crystal	space group	theory	remark	formation enthalpy [eV per atom]
Cs5Sr2Bi3	I4/mmm	PBEsol	-	-0.5
CdZnTe₂	R3m, rhombohedral	PBE	-	-0.4
HfSi₃O₈	C2, monoclinic	PBEsol	-	-2.9
CdSnO₂	P4mm, tetragonal	LDA	doubtful: it includes the strain energy of another functional's geometry	-1.2
ScAl₃N₄	P3m1, trigonal	PET-MAD-S 1.6 (machine-learned potential)	-	-1.6
LaPdIn	P6̄2m, hexagonal	PBE	-	-0.8
Cd₂PbSSe₂	I4̄m2, tetragonal	PBE	-	-0.5
TaNbCN	Pm, monoclinic	PBEsol	-	-0.4
AsVS₂Se₂	P3m1, trigonal	LDA	doubtful: it includes the strain energy of another functional's geometry	-0.4
Ba2TiPbO6	P4/mmm	revPBE	doubtful: it includes the strain energy of another functional's geometry	-2.2
MgCdZn4S6	R3m	PBE	doubtful: it includes the strain energy of another functional's geometry	-0.8
Cr₃FeAs₄	P2/m, monoclinic	PET-OMat-S (machine-learned potential)	-	-0.1
MnFePtNi₉	Amm2, orthorhombic	PBE	doubtful: it includes the strain energy of another functional's geometry	-0.1
IrCu5	C2/m	PBE	doubtful: it includes the strain energy of another functional's geometry	0.1
HfSeTe	P63mc	r²SCAN	doubtful: it includes the strain energy of another functional's geometry	-1.1
BiSbTe3	Immm	PBEsol	-	-0.1